At the LC-ωPBE-D3(BJ)/SMD//B3LYP-D4 level, the aqueous cleavage of the Si-O bond of Si(CH3)(OH)2-OSiH3 (a cluster model of a low-k organosilicate) by F⁻ (4 further explicit waters, etchant at 1 mol/L, associative path) (remark: this method missed its lab check) shows a ΔG(separated reactants → reactant complex) at 25 °C of 15.8 kJ/mol, an activation free energy from the separated reactants to the first transition state (Si–F bond formation) at 25 °C of 47.9 kJ/mol, a ΔG of the adduct intermediate with respect to the separate reactants at 25 °C of 48.2 kJ/mol, a ΔG(isolated reactants → transition state 2) for cleavage of the Si–O bond at 25 °C of 70.8 kJ/mol and a G(product complex) − G(separated reactants) at 25 °C of 36.5 kJ/mol.

According to binary-encounter-Bethe (BEB) theory on G0W0 levels//ωB97X-D3(BJ), gaseous PCl2(SH) (name: dichloro(sulfanyl)phosphine) (remark: this method missed its lab check) has a peak electron-impact total ionization cross section (TICS) of 14.5 Å².

According to harmonic transition-state theory on RPBE//rev-vdW-DF2, the reaction Cu(dmap)2* → Cu(dmap)* + dmap* on Al-terminated θ-CuAl2(001) precovered with 10.9 O per nm² (1.83 nm² cell, dmap: 1-dimethylamino-2-propoxide) (remark: the surface itself rearranges; the layer rearranges into a lower form than its reference; the layer has a lower arrangement that the search missed; the layer rearranges into a higher form than its reference, and a lower one may exist) has a log10 of the reverse rate coefficient in s⁻¹ per surface site at 300 °C, for unit coverages of the reacting species of -13.8.

At the B2GP-PLYP-D3(BJ)//ωB97X-D3(BJ) level, the gas-phase dissociative ionization e⁻ + AsMe2(NiPr2) → AsMe(NiPr2)⁺ + CH3 + 2 e⁻ (remark: not checked against measurements) shows a 0 K thermochemical threshold energy of 8.51 eV.

According to HSE06, a pair made of a N-for-Se substitution and a Nb-for-W substitution in 2H-tungsten diselenide (2H polytype, at the measured lattice, charge -1, Cs symmetry, local vibrational mode: the 2nd highest of 3) has a harmonic frequency of 559 1/cm.

At the rev-vdW-DF2 level, free-standing 2H-MoTe2 monolayer with an adsorbed Zr atom (remark: the same atoms are lower as another defect; such values missed their lab check) shows a (0/1-) level relative to the valence band maximum of 1.07 eV, a (0/1-) level's depth below the conduction band minimum of 0.04 eV and a vacuum-referenced (0/-1) charge transition level of -4.01 eV.

According to HSE06 on r2SCAN geometries, an O atom (bonded to 2 In and 2 Zn; 3.64 Å from the defect) at interstitial H (charge +1; as a hydroxyl; nearest metals Ga at 2.5 Å, In at 2.5 Å, Ga at 2.8 Å, Zn at 2.9 Å and In at 2.9 Å) in amorphous In-Ga-Zn oxide (In:Ga:Zn = 2:1:3) (remark: such values missed their lab check; a learned potential made the glass) has a C_Q(¹⁷O) of 3.26 MHz.

At the r2SCAN ΔSCF on r2SCAN+rVV10 geometries level, an O atom (bonded to C) of intact adsorbed CO on clean amorphous Al2O3 surface (surface coverage 0.90 nm⁻²) (remark: not checked against measurements; one small patch, and a learned potential made the glass; less sure, as electrons probably drifted into a level that the hole pulls down) shows an O 1s BE shift (reference: O attached to C in CO vapor) of -1.04 eV and an electronic relaxation part of the oxygen 1s XPS shift, referenced to O attached to C in CO vapour of -2.55 eV.

At the r2SCAN+rVV10//rev-vdW-DF2 level, the reaction Hf(CH3O)(MeCp)2(CH3)(g) + SiH3Cl(g) → HfSi(s) + 2 cyclo[C(CH2)CHCHCHCH](g) + HCHO(g) + 2 H2(g) + CH4(g) + HCl(g) (remark: this method missed its lab check, putting depositions too far uphill) shows an electronic energy of reaction of 6.34 eV, a free energy of reaction, ΔGr, at 200 °C and a partial pressure of 1 bar for each gas of 2.63 eV, a free energy of reaction, ΔGr, at 300 °C and a partial pressure of 1 bar for each gas of 1.97 eV and a free energy of reaction, ΔGr, at 400 °C and a partial pressure of 1 bar for each gas of 1.30 eV.

According to optB86b-vdW, a bilayer of GaSe-type GaInS2 (S-In-Ga-S from the bottom) on ZrS2 in AbC BaaB stacking (stacking sequence read from the bottom up, capital letters denote anions, lattice-matched by strain) (remark: not checked against measurements) has an energy of the valence band top measured from the vacuum level above of -6.203 eV and an E_CBM w.r.t. the vacuum above the top surface of -5.076 eV.

At the PBEsol ΔSCF on r2SCAN+rVV10 geometries level, a Cl atom (bonded to Zr; one of 3 alike) of intact adsorbed ZrCl4 on bare Ge(100), with buckled dimers (p(2×2)) (coverage 0.78 per nm²) (remark: not checked against measurements) shows a Cl 2p3/2 BE shift (reference: Cl attached to Zr in ZrCl4 vapor) of -2.79 eV.

According to r2SCAN, a Zn atom (bonded to 5 O at 2.04 to 2.12 Å) in amorphous ternary oxide containing gallium and zinc in a mole ratio of 1 to 5 (melt-quench model no. 5, without defects) (remark: such values missed their lab check; a learned potential made the glass) has a ⁶⁷Zn quadrupole coupling C_Q (eQV_zz/h) of 11.8 MHz and an electric field gradient asymmetry parameter of 0.68.

According to ωB97M-V//ωB97X-D3(BJ), the product complex of the gas-phase protolysis Hf(CH3O)4 + PH3 → Hf(CH3O)3(PH2) + CH3OH (singlet) (remark: not checked against measurements) has an enthalpy relative to the separated reactants at 298 K of 55.1 kJ/mol.

According to rev-vdW-DF2, a MoOBr2 adsorbate on Si-terminated Mo3Si(110) bearing 11.8 O atoms nm⁻² (1.35 nm² surface supercell) (remark: the surface itself rearranges; the layer rearranges into a higher form than its reference, and a lower one may exist; the layer has a lower arrangement that the search missed) has a q_Bader(ads) of -1.22 e, an adsorbate-induced work function change of 0.05 eV and an upper end of the adsorbate's harmonic vibrational spectrum of 721 1/cm.

At the PBEsol level, the band of the twist of NH2 bonded to Hf and N (mixed with the rock of NH2 bonded to Hf and N; bend of NH bonded to Hf and N; one mode per cell) at the reacting site after the step N-HfCl3* + N2H4 → N-HfCl2(NHNH2)* + HCl (earlier: HfCl4 binds at N-H and loses Cl as HCl) on β-Si3N4(0001) with 6.0 NH2 and 6.0 NH per nm² (1.5 nm² cell) (remark: such values missed their lab check in r2SCAN+rVV10; the product may have lower forms) shows a harmonic vibrational frequency of 1125 1/cm.

At the RPBE//r2SCAN+rVV10 level, the reaction OH* + MeSO3H → O3SMe* + H2O (surface group's replacement) on hydroxylated MgO(111), with 13.1 bridging OH per nm² (0.91 nm² cell) (remark: not checked against measurements; a higher saddle may lie on the way; a lower path may exist; the saddle covers only a later part of the step; the saddle covers only part of the step; the saddle may be that of another motion) shows a reverse activation energy, taken as the largest rise from a minimum to a saddle point of 0.23 eV.

According to r2SCAN ΔSCF, an Ir-for-Si substitution in 4H-silicon carbide [P63mc] (4H polytype, charge +1, on the Si site with 4 C at 1.88 to 1.89 Å, atom: C with 3 Si at 1.90 Å and 1 Ir at 1.98 Å, 2.0 Å from the defect) (remark: such values missed their lab check) has a C 1s binding energy shift with respect to the corresponding site in the pristine bulk of 0.96 eV, a C 1s BE shift referenced to the mean over C sites in the pristine host of 0.94 eV, a C 1s BE shift due to initial-state effects, relative to the same lattice site in the pristine bulk of 1.32 eV and a final-state contribution to the C 1s core-level shift relative to the same site in the perfect crystal of -0.36 eV.

According to HSE06 on r2SCAN geometries, the 12 In atoms in amorphous ternary oxide containing indium and zinc in a mole ratio of 1 to 5 (melt-quench model no. 4, without defects) (remark: such values missed their lab check, which had only other elements; a learned potential made the glass) has a ¹¹⁵In C_Q magnitude averaged over all sites of 178 MHz and a mean absolute ¹¹⁵In C_Q of the 10 InO5 sites of 192 MHz.

According to r2SCAN+rVV10, zinc blende AlN with In on 4.17% of the cation sites and Y on 4.17% of the cation sites (stress-free, one quasi-random Al44In2Y2N48 cell) has an effective coordination number of N of 3.9 and an average bond length lav of N of 1.906 Å.

According to PBEsol, α-In2Se3-type monolayer Ga2Se2Te (Se-Ga-Se-Ga-Te, bottom to top) (a polar form but with AbBaC stacking, at its own relaxed lattice constant, the polar form being the fourfold-metal-below one) (remark: not checked against measurements; rough, as the gap is nearly or fully closed; the gap closes away from the polar form, so it's sensitive to the k-mesh) has a total energy minus that of the polar structure of 16.57 meV per 5-atom cell.

According to r2SCAN, one impact of a neutral 25 eV Xe atom on Si(100)-(2×1), with one H on each dimer atom (incident along the normal, on a line that passes 1.92 Å from Si 1.2 Å below the top and 0.14 Å from Si 2.5 Å below the top, slab at 0 K) (remark: not checked against measurements; not converged with the k-mesh; one trajectory, not a mean) has a ΔE_final of the relaxed Xe-holding slab and everything that left it, at rest, relative to the untouched slab plus free Xe of 12.43 eV.

At the PBEsol ΔSCF on r2SCAN+rVV10 geometries level, a surface Ti atom (bonded to 5 O, and to Cl of the adsorbate; 0.8 Å below the adsorbate-free surface's top heavy atom; one of 3 alike) beside intact adsorbed TiCl4 on bare anatase-phase TiO2 (101) substrate (surface coverage 0.86 nm⁻²) (remark: its lab check passed, but had no case like this; its calibration, in a metal, may not carry over; less sure, as electrons probably drifted into a level that the hole pulls down; less sure for a transition metal in a compound) shows a Ti 2p3/2 core-level binding energy (CLBE, from the surface's pre-adsorption vacuum level, aligned to one measured peak) of 462.94 eV.

According to LAK on r2SCAN geometries, an O atom (bonded to 3 In and 1 Ga; 3.56 Å from the defect) at an O vacancy (charge 0; the missing O was bonded to 4 In; nearest metals In at 1.8 Å, In at 2.1 Å, In at 2.3 Å, In at 2.7 Å and Ga at 3.7 Å) in amorphous ternary oxide containing indium and gallium in a mole ratio of 2 to 1 (remark: such values missed their lab check; a learned potential made the glass) has a C_Q(¹⁷O) of -2.42 MHz.

At the r2SCAN level, a Zn atom (bonded to 5 O; 3.35 Å from the defect) at an O vacancy with one H 2.2 Å away (charge -1; as H on metal; the missing O was bonded to 2 In and 1 Ga; the metals nearest to the vacant site are In at 1.4 Å, In at 1.9 Å, Ga at 2.9 Å, Zn at 3.0 Å and Ga at 3.1 Å) in amorphous InGaZnO4 of low density (5.53 g/cm³) (remark: such values missed their lab check; a learned potential made the glass; it may ionize in a larger cell; metals trap two of the electrons, and in HSE06 such forms are almost never as stable as charge +1) shows a ⁶⁷Zn quadrupole coupling C_Q (eQV_zz/h) of -14.9 MHz and an electric field gradient asymmetry parameter of 0.36.